Calculated properties

[r2SCAN+rVV10] BaSnS3 in Pnma: density = 4.79 g/cm³, energy above competing phases = -18 meV/atom, cohesive energy = 4.36 eV/atom [experiment: BaSnS3 (monoclinic): density 4.14 g/cm³ (experimental)]
[r2SCAN] BaSr3Bi2O in I4mm: density = 5.95 g/cm³, energy above competing phases = -3 meV/atom, cohesive energy = 3.86 eV/atom
[HSE06+D3] CuSiAsTe in R3m, spin polarization neglected: density = 5.46 g/cm³
[r2SCAN] Ga5As3Te3 in Cm: density = 5.44 g/cm³, energy above competing phases = 28 meV/atom, cohesive energy = 3.09 eV/atom
[r2SCAN+rVV10] MgIn in P4/mmm: density = 5.16 g/cm³, cohesive energy = 2.37 eV/atom, states at Fermi level = 0.352 per eV per atom
[r2SCAN] LaPtSbO6 in P312: density = 7.30 g/cm³, energy above competing phases = -30 meV/atom, cohesive energy = 5.20 eV/atom
[r2SCAN+D4] hexagonal GeSb4Te7 in P-3m1: density = 6.30 g/cm³, energy above competing phases = 4 meV/atom [experiment: density 6.503 g/cm³ (trigonal, calculated from lattice parameters)]
[PBEsol] ZrTaN in P4/nmm: density = 11.18 g/cm³, energy above competing phases = 32 meV/atom, states at Fermi level = 0.50 per eV per atom
[r2SCAN] La28Pd11Pt in Cm: density = 7.08 g/cm³, energy above competing phases = 0 meV/atom, cohesive energy = 4.58 eV/atom, states at Fermi level = 1.03 per eV per atom
[r2SCAN] Co6Sn2B in Fm-3m: density = 9.38 g/cm³, energy above competing phases = 153 meV/atom, cohesive energy = 4.47 eV/atom, states at Fermi level = 0.61 per eV per atom
[r2SCAN] Hf2Zr2O in P4/mmm: density = 9.98 g/cm³, energy above competing phases = 55 meV/atom, cohesive energy = 6.55 eV/atom, states at Fermi level = 0.67 per eV per atom
[r2SCAN+rVV10] TlNiF6 in R-3: density = 6.17 g/cm³, energy above competing phases = 68 meV/atom, cohesive energy = 3.53 eV/atom